First-principles data

At the r2SCAN+U and HSE06 level, F1 O2 W1 in C2/c shows a low-frequency dielectric constant of 24.0.